Calculated properties

Compound, Symmetry, Case, Functional, Remark, Result
beta-N4Si3, #176, Na_Si defect, DD-RSH-CAM, this charge state isn't settled, distance between Na and its nearest neighbor N in the -2 charge state 2.18 angstrom; magnitude of the Na displacement from its lattice site for defect charge -2 1.95 angstrom; distance between Na and its nearest neighbor N in the -3 charge state 2.05 angstrom; magnitude of the Na displacement from its lattice site for defect charge -3 0.13 angstrom
Si2CN4, Aea2, interstitial Na, HSE06, this charge state isn't settled, distance between Na and its nearest neighbor N in the -1 charge state 2.32 angstrom
Al3N4Y, #8, "Na_Al defect, ordered alloy, Wyckoff position 2a, coordinated by 4 N at an average distance of 1.95 Å", DD-RSH-CAM, this charge state isn't settled, distance between Na and its nearest neighbor N in the +4 charge state 2.24 angstrom; magnitude of the Na displacement from its lattice site for defect charge +4 1.66 angstrom; distance between Na and its nearest neighbor N in the 0 charge state 2.18 angstrom; magnitude of the Na displacement from its lattice site for defect charge 0 0.62 angstrom; distance between Na and its nearest neighbor N in the -1 charge state 2.23 angstrom; magnitude of the Na displacement from its lattice site for defect charge -1 0.23 angstrom
h-BN, P63/mmc, interstitial Na, HSE06, -, distance between Na and its nearest neighbor N in the +1 charge state 2.40 angstrom; distance between Na and its nearest neighbor N in the 0 charge state 2.29 angstrom